First-principles data

| formula | space group | system | theory | remark | static dielectric constant ε0 | measured |
|---|---|---|---|---|---|---|
| tetragonal As4 Be1 Ge2 Mg1 | I-4 | - | DFT-PBEsol | doubtful | 15.3 | - |
| hexagonal ZnTe | P6₃mc | - | DFT-r2SCAN | - | 10.2 | ZnTe (cubic, F-43m): static permittivity = 10.4 (300 K) |
| BaSrTe2 | R-3m | - | SG4 | - | 12.1 | - |
| MgCuVO4 | Cmcm | - | r2SCAN+D3(BJ)-ATM | - | 11.9 | - |
| monoclinic ordered Al₀.₅Ga₀.₅O | Cc | - | DFT-PBEsol | - | 7.6 | - |
| tetragonal N3 Rb1 | I4/mcm | lattice parameters set to KN₃ values | DFT-r2SCAN | - | 4.5 | - |
| rhombohedral Bi6 O12 W1 | R-3 | - | DFT-PBEsol | doubtful: two programs disagree under PBEsol | 58.3 | - |
| tetragonal ordered Hg₀.₂Mg₀.₈S | I-4m2 | - | DFT-r2SCAN | - | 8.7 | - |
| monoclinic Ag1 O2 Sb1 | C2/c | - | DFT-r2SCAN | doubtful: two programs disagree under PBEsol | 13.0 | - |
| tetragonal B2 N1 P1 | I-42d | - | DFT-PBEsol | - | 9.1 | - |
| RbKMgH4 | I4mm | - | DFT-PBEsol | - | 7.7 | - |
| rhombohedral Br2 Fr1 K1 | R-3m | - | DFT-r2SCAN | - | 5.3 | - |
| hexagonal As1 Li1 Sr1 | P6₃/mmc | - | DFT-PBEsol | doubtful | 24.6 | - |
| triclinic Ga1 Ge1 K1 S1 Se3 | P1 | - | DFT-r2SCAN | - | 7.9 | - |
| orthorhombic In2 S3 | Imm2 | under uniaxial strain of +2% in the [100] direction | DFT-PBEsol | doubtful | 13.4 | unstrained In2 S3 (I41/amd): static permittivity = 13.5 |
| MgGa4O7 | C2/c | at 1.5 GPa | DFT-PBEsol | - | 25.8 | - |